DFT results

Calculations on cubic ordered ScRhTe0.25S0.75 in P-43m, cubic with DFT-r2SCAN yield a ΔE_f of -1.1 eV/atom.

Calculations on zinc-blende Si0.5Ge0.5 (-1.2% biaxial strain in the (110) plane) with DFT-HSE06 yield a theoretical direct gap E_g,dir of 2.709 eV, a strain energy of 3.931 meV/atom and a mean in-plane stress σ_∥ (positive = tensile) of -2.520 GPa.

With r2SCAN+rVV10, we obtain for h-boron nitride (+4.5% shear strain between [1-100] and [0001]) a wavenumber of the lowest-lying optical phonon at the Brillouin zone centre (negative if imaginary) of 49.95 cm-1.

Calculations on tetragonal LiLa2CuO2Se2 in P-4m2, tetragonal (on the lattice of LiLa2CuO2S2) with DD-PBE0 yield a theoretical bandgap energy of 3.2 eV.

With DFT-HSE06, we obtain for orthorhombic ordered In0.25Ga0.5Al0.25As in Pmm2, orthorhombic (+1.6% biaxial strain in the (100) plane) a lattice parameter along the a axis of 4.051 Å, a b-axis length of 4.154 Å, a unit-cell parameter c of 11.79 Å, a volumetric mass density of 4.860 g/cm3, an average nearest-neighbour interatomic distance of 2.502 Å and a minimum distance from In to its nearest neighbors of 2.625 Å.

Calculations on tetragonal MnW5Si2 in P-4m2, tetragonal with PBEsol+SOC yield a theoretical bandgap energy of 0.0 eV.

Calculations on cubic Cr2Ni in Fd-3m, cubic with AM05 yield a theoretical bandgap energy of 0.0 eV.

Calculations on tetragonal CrAg8 in I4/mmm, tetragonal with DFT-r2SCAN yield a wavenumber of the lowest-lying optical phonon at the Brillouin zone centre (negative if imaginary) of 89.97 cm-1.

With DFT-HSE06, we obtain for Ba3Sr3S2Se4 in C2 a theoretical bandgap energy of 3.0 eV.

With DFT-r2SCAN, we obtain for orthorhombic BaPtInSn2 in Imm2, orthorhombic a wavenumber of the lowest-lying optical phonon at the Brillouin zone centre (negative if imaginary) of 49.07 cm-1.

Calculations on cubic Cu2P in Fm-3m, cubic with HISS yield a volume per atom of 14 Å3/atom.

Calculations on Cs2LaBiTe4 in P2/m with PET-OMat-S (machine-learned potential) (remark: without LO-TO splitting) yield a maximum zone-center phonon frequency (no LO-TO splitting) of 130 cm-1.